First-principles data

DFT (r2SCAN) gives tetragonal BaFeRhP₂ (I4̄m2) a volume of 18.9 Å³ per atom.
hybrid DFT (HSE06) gives tetragonal LiZnPO₄ (lithium zinc phosphate) (I4̄) (uniaxially strained by +1% along [100], zero transverse strain) a computed band gap of 6.20 eV.
HSE06+D3(BJ) predicts that trigonal ordered In₀.₅Ga₀.₅S₀.₅Te₀.₅ (P3̄m1) (remark: without LO-TO splitting) has a highest zone-center phonon frequency of 296 cm⁻¹.
DD-r2SCANH gives trigonal Hf₂SnSSe₅ (P3m1) a computed smallest direct gap of 1.974 eV.